First-principles data

crystal; case; method; remark; infrared intensity lost (per cell, as that of one line of the same height) [km/mol]
alpha-cristobalite SiO₂(101) with mixed OSiMe3/OH termination (2.4 and 2.4 groups/nm², respectively); loss peak (mostly the antisymmetric C-H stretch of CH3 bonded to Si) in the infrared difference spectrum (after less before, reacting groups only, field normal to the surface, 20 cm-1 line width) of the step O-H* + HfCl4 → O-HfCl3* + HCl, A_cell = 1.6 nm²; r2SCAN+rVV10; "not checked against measurements; one of several forms of this termination; the product may have lower forms"; 8.1
uncovered (111) face of rhodium; loss peak (mostly the symmetric C-H stretch of CH3 bonded to O) in the infrared difference spectrum (after less before, reacting groups only, field normal to the surface, 20 cm-1 line width) of the step OMe* + H* → MeOH (earlier: MeOH dissociates at a bond to H), A_cell = 1.0 nm²; r2SCAN+rVV10; "not checked against measurements; the product may have lower forms"; 22